First-principles data

γ''-iron mononitride
functional: hybrid DFT (HSE06)
calculated band gap: 0.0 eV

Cs2TaF2Br4 (C2/m), (110) surface, 6.1 Å film
functional: hybrid DFT (HSE06)
work function: 3.6 eV

MgCd2Hg2S5(100) (Imm2), 4.1-Å-thick slab
functional: HSEsol
ionization energy: 6.3 eV

TaNbRu4Rh2 (Pmm2), Ir_Ru center (site 4 of 4), on 1 of 16 sublattice sites
functional: DFT (r2SCAN)
lattice constant a: 3.877 Å
lattice constant b: 3.880 Å
lattice constant c: 7.705 Å
mean distance from the doped site to its 12 nearest neighbours: 2.743 Å
change in volume per atom: 0.090 %

Y8As3PS3 (R-3m), neutral H_i center, 30-atom host supercell
functional: DFT (r2SCAN)
largest shift of a host atom: 0.082 Å

SrNiTeO6 (P312), (11-20) surface, 5.0 Å film
functional: r²SCAN+rVV10
largest spin moment on one atom: 0.939 μB

Co4Ga3Al (P4/mmm), Cu_Co center (next to 4 Al and 4 Ga), on 1 of 16 sublattice sites
functional: DFT-PBEsol
density of states within about 0.4 eV of the Fermi level: 0.588 states/eV per atom
spin polarisation near the Fermi level: 4.76 %
largest spin moment on one atom: 0.264 μB

ZrNbTaAu2 (Cmcm)
functional: DFT (r2SCAN)
mean distance from Zr to its 14 nearest neighbours: 3.085 Å

τ-MnAl (P4/mmm), Fe substituting for Al, 1 in 16
functional: DFT-PBEsol
remark: doubtful
net spin moment of the cell: 38.57 μB

Cs2RbI3Br6 (C2/m)
functional: DFT-PBEsol
volume: 38 Å³/atom

Mg3Ni4P4 (C2/m), neutral Ni-on-Mg antisite (6-fold site), 33-atom cell
functional: DFT (r2SCAN)
density of states within about 0.4 eV of the Fermi level: 0.411 states/eV per atom

Hf2NbAg (P4/mmm), (110) surface, 4.8 Å film
functional: HISS
density of states within about 0.2 eV of the Fermi level: 1.131 states/eV per atom

Ba3CaMg (Cmcm)
functional: HISS
density of states within about 0.2 eV of the Fermi level: 1.150 states/eV per atom

Pd5Al6 (C2/m), (110) surface, 11.0 Å film
functional: vdW-DF3-opt1
calculated band gap: 0.0 eV

BaScP (P4/nmm), (101) surface, 7.8 Å film
functional: DFT (r2SCAN)
work function: 2.3 eV

Ga5PAs4(100) (Imm2), 4.0-Å-thick slab
functional: DFT (r2SCAN)
mean distance to the nearest neighbour: 2.354 Å
distance between the film's outermost nuclei: 2.609 Å
shortest distance between two atoms: 2.282 Å